Calculations on an unsupported 8-cation-layer HfO<sub>2</sub> (-101) slab cleaved from the monoclinic P21/c phase (NH<sub>3</sub> coverage of 1 per 35 Å² on each side) with r²SCAN+rVV10 (remark: not checked against measurements; sensitive to the arrangement of H) yield a deviation of the cation interplanar spacing d_1,2 from its bulk value (planes indexed from the higher-vacuum-level surface) of -6.0 %, a deviation of the cation interplanar spacing d_2,3 from its bulk value (planes indexed from the higher-vacuum-level surface) of 3.9 %, a deviation of the cation interplanar spacing d_3,4 from its bulk value (planes indexed from the higher-vacuum-level surface) of 0.0 %, a deviation of the cation interplanar spacing d_4,5 from its bulk value (planes indexed from the higher-vacuum-level surface) of -0.4 %, a deviation of the cation interplanar spacing d_5,6 from its bulk value (planes indexed from the higher-vacuum-level surface) of 1.2 % and a deviation of the cation interplanar spacing d_6,7 from its bulk value (planes indexed from the higher-vacuum-level surface) of -0.6 %.